First-principles data

When As4Co3Mn [P2/m, monoclinic] is calculated with r2SCAN meta-GGA, the intraband plasma frequency is 4.40 eV, the root-mean-square Fermi velocity is 5.25 ×10⁵ m/s, the ρ0λ product is 14.3 ×10⁻¹⁶ Ω m², the lowest Drude plasma frequency is 4.00 eV, the plasma frequency along the direction where it is highest is 4.95 eV and the ρλ product along the best axis is 11.0 ×10⁻¹⁶ Ω m².
When NbRuTe [R-3m] is calculated with r2SCAN+rVV10, the intraband plasma frequency is 2.58 eV, the root-mean-square Fermi velocity is 3.07 ×10⁵ m/s, the ρ0λ product is 23.8 ×10⁻¹⁶ Ω m², the lowest Drude plasma frequency is 0.89 eV, the plasma frequency along the direction where it is highest is 3.09 eV and the ρλ product along the best axis is 16.8 ×10⁻¹⁶ Ω m².